At the transition-state theory on HSE06-D3(BJ)//r²SCAN+rVV10 level, the reaction SiHCl3(g) → SiCl3* + H* (dissociative adsorption) at neighbouring atoms of two dimers in one row (bare Ge and bare Ge) on clean Si(001)-2×1 (2.36 nm² cell) (remark: r2SCAN+rVV10 missed its lab check on barriers; a state with two lone dangling bonds may have a lower, spin-polarized form) shows a log10 of the rate in s⁻¹ per unoccupied site for gas-phase reactant at 1 Torr crossing the barrier at 400 °C of 1.5, a log10 of the rate in s⁻¹ per unoccupied site for gas-phase reactant at 1 Torr crossing the barrier at 600 °C of 1.5, a log10 of the rate in s⁻¹ per unoccupied site for gas-phase reactant at 1 Torr crossing the barrier at 800 °C of 1.5, a log10 of the rate in s⁻¹ per unoccupied site for gas-phase reactant at 1 Torr crossing the barrier at 1000 °C of 1.6, a log10 of the rate coefficient in s⁻¹ for crossing the barrier out of the adsorbed state at 400 °C of 8.0 and a log10 of the rate coefficient in s⁻¹ for crossing the barrier out of the adsorbed state at 600 °C of 8.9. At the transition-state theory on ωB97M-V//r²SCAN+rVV10 level, the etch step (*Si)2Si(OH)2 + H2O(g) → (*Si)Si(OH)3 + *SiH (H2O breaking the Si-Si back bond; once the site has reacted with 1 H2O) on silicon (100)-(2×1) with a single hydrogen on each dimer atom (in-plane supercell area: 1.18 nm2) (remark: r2SCAN+rVV10 missed its lab check on barriers) shows a base-10 logarithm of the forward rate per unoccupied site in s⁻¹, from the gas at 1 Torr, 25 °C of -15.2, a base-10 logarithm of the forward rate per unoccupied site in s⁻¹, from the gas at 1 Torr, 250 °C of -8.0, a base-10 logarithm of the forward rate per unoccupied site in s⁻¹, from the gas at 1 Torr, 600 °C of -4.1, a log10 of the unimolecular rate constant in s⁻¹ at 25 °C, adsorbed state to transition state of -11.5, a log10 of the unimolecular rate constant in s⁻¹ at 250 °C, adsorbed state to transition state of -1.6 and a log10 of the unimolecular rate constant in s⁻¹ at 600 °C, adsorbed state to transition state of 3.7. At the transition-state theory on RPBE//r²SCAN+rVV10 level, the etch step (*O)3ZrF + HCl(g) → (*O)2ZrClF···*OH (HCl adding across the Zr-O back bond; Zr in place of the reacting Si atom) on α-cristobalite SiO2(101) surface with 4.9 single silanols/nm² (lateral cell size: 1.63 nm²) (remark: r2SCAN+rVV10 missed its lab check on barriers) shows a log10 of the forward rate per vacant site (s⁻¹) from the gas at a reactant partial pressure of 1 Torr and 25 °C of -2.5, a log10 of the forward rate per vacant site (s⁻¹) from the gas at a reactant partial pressure of 1 Torr and 250 °C of -0.4 and a log10 of the forward rate per vacant site (s⁻¹) from the gas at a reactant partial pressure of 1 Torr and 600 °C of 0.9. At the transition-state theory on r²SCAN+rVV10 level, the reaction H2S(g) → SH* + H* (dissociative adsorption; SH goes to the Ga atom and H to the As atom) at a threefold atom at the trench's edge and the dimer atom that it bears (bare Ga and bare As) on clean GaAs(001)-β2(2×4) (2.55 nm² simulation cell) (remark: this method missed its lab check on barriers) shows a log10 of the rate in s⁻¹ per unoccupied site for gas-phase reactant at 1 Torr crossing the barrier at 400 °C of 2.7, a log10 of the rate in s⁻¹ per unoccupied site for gas-phase reactant at 1 Torr crossing the barrier at 550 °C of 2.7, a log10 of the rate in s⁻¹ per unoccupied site for gas-phase reactant at 1 Torr crossing the barrier at 700 °C of 2.7, a log10 of the rate coefficient in s⁻¹ for crossing the barrier out of the adsorbed state at 400 °C of 7.9, a log10 of the rate coefficient in s⁻¹ for crossing the barrier out of the adsorbed state at 550 °C of 8.8 and a log10 of the rate coefficient in s⁻¹ for crossing the barrier out of the adsorbed state at 700 °C of 9.4.